perovskite SrTiO$_{3}$:Ba (4 Ba_Sr per 8 f.u.), one quasi-random cell, (111) film clamped to the lattice of SrRuO3, space group Cc | r2SCAN+rVV10 (remark: not checked against measurements; for one orientation of the dopants) | maximum displacement of oxygen atoms from their ideal sites 0.06 Å
anatase TiO2 with 1 Be for Ti and 1 W for Ti in 16 formula units, lowest arrangement found, stress-free, space group P1 | r2SCAN+rVV10 (remark: not checked against measurements) | maximum displacement of oxygen atoms from their ideal sites 0.28 Å
anatase TiO2 with 1 Bi for Ti and 1 Ta for Ti in 16 formula units, lowest arrangement found, stress-free, space group P1 | r2SCAN+rVV10 (remark: not checked against measurements) | maximum displacement of oxygen atoms from their ideal sites 0.67 Å
perovskite BaZrO3 with 4 Hf for Zr in 8 formula units, one quasi-random cell, stress-free, space group P42/mmc | r2SCAN+rVV10 (remark: not checked against measurements) | maximum displacement of oxygen atoms from their ideal sites 0.01 Å